reaction Ti(C6H6)* → Ti* + C6H6* on Si-terminated TiSi(210) (axes b < c < a) by optB88-vdW//rev-vdW-DF2 (remark: the same calculation in rev-vdW-DF2 missed its lab check; no saddle was found on the path) => Ea along the proposed path (from the adsorbed reactant) 1.64 eV
monoclinic (P21/c) ZrO2 with La on 3.12% of the cation sites, Gd on 3.12% of the cation sites and compensating vacancies on 1.56% of the O sites, stress-free, one quasi-random Zr30LaGdO63 cell by r2SCAN+rVV10 (remark: not checked against measurements) => energy referenced to the polar Pca21 structure -15.4 meV per formula unit
zircon-type HfSiO₄, Va(Si), charge -3, spin 1/2, about Cs symmetry, nucleus: O with 1 Si at 1.62 Å and 2 Hf at 2.26 Å, 2.22 Å from the atom with the most spin by HSE06 (remark: this charge is never the stable one) => ¹⁷O principal hyperfine coupling constant (smallest in magnitude) -66.9 MHz, principal component of A(¹⁷O) with the second-largest magnitude -67.2 MHz, largest-magnitude principal value of the ¹⁷O hyperfine tensor -107 MHz, core contribution to the ¹⁷O Fermi contact term 9.67 MHz
gas-phase reaction Hf(OMe)3(OEt) → Hf(OMe)2(OEt) + OMe by a collision-limit estimate on PBE0-D3(BJ) (remark: not checked against measurements) => upper-bound log10 k(p→∞) at 200 °C, with k in s⁻¹ -31.2, upper-bound log10 k(p→∞) at 300 °C, with k in s⁻¹ -22.2, upper-bound log10 k(p→∞) at 400 °C, with k in s⁻¹ -15.9